Simulation summary

| formula | space group | case | method | result |
|---|---|---|---|---|
| HfZrAu2Ge4 | P4mm | neutral Zr vacancy, 32-atom cell | r²SCAN | density of states within about 0.4 eV of the Fermi energy 0.414 states/eV per atom |
| Cu5AuPt2 | I4/mmm | Pd_Cu center (next to 8 Cu and 4 Pt), 1 in 20 | TASK | density of states within about 0.4 eV of the Fermi energy 0.375 states/eV per atom |
| Al2Cr | Cmcm | - | r2SCAN+rVV10 | density of states within about 0.4 eV of the Fermi energy 0.316 states/eV per atom; largest local magnetic moment (spin contribution) 2.401 μB |
| NiPtCoSi3 | R3m | Pt_Ni (q = 0) center, 24-atom cell | GGA-PBEsol | density of states within about 0.4 eV of the Fermi energy 0.482 states/eV per atom |
| Cu2GeTe3 | Cm | - | PBEsol+D3(BJ) | density of states within about 0.4 eV of the Fermi energy 0.240 states/eV per atom |
| MnFe2Co4Pd2 | P3m1 | Ga substituting for Co (next to 9 Co and 3 Pd), 25% Ga | vdW-DF-C09 | density of states within about 0.4 eV of the Fermi energy 1.125 states/eV per atom; spin polarisation in the vicinity of the Fermi level -27.74 %; total spin moment per cell 11.98 μB; largest local magnetic moment (spin contribution) 2.790 μB |
| AlMoTiC | P63mc | V_Mo (q = 0) center, 32-atom cell | vdW-DF3-opt2 | density of states within about 0.4 eV of the Fermi energy 0.455 states/eV per atom |
| PdPt2Co5 | I4/mmm | - | r2SCAN+rVV10 | density of states within about 0.4 eV of the Fermi energy 0.831 states/eV per atom; spin polarisation in the vicinity of the Fermi level -70.76 %; largest local magnetic moment (spin contribution) 2.173 μB |